Computed values

Within derived from Boltzmann transport at a constant relaxation time (r2SCAN's bands fitted to HSE06's, with spin-orbit coupling), and from Boltzmann transport with scattering in proportion to the density of states (r2SCAN's bands fitted to HSE06's, with spin-orbit coupling), AgCdAuGeTe4 (I-4) (temperature: 300, bands: hse06) is found to have a Seebeck coefficient without doping at 300 K on which both models agree of -64 μV/K.
Within derived from Boltzmann transport at a constant relaxation time (r2SCAN's bands fitted to HSE06's, with spin-orbit coupling), and from Boltzmann transport with scattering in proportion to the density of states (r2SCAN's bands fitted to HSE06's, with spin-orbit coupling), Li2LaScHg2Sb4 (P-3m1) (temperature: 300, bands: hse06) is found to have a Seebeck coefficient without doping at 300 K on which both models agree of 0.0 μV/K.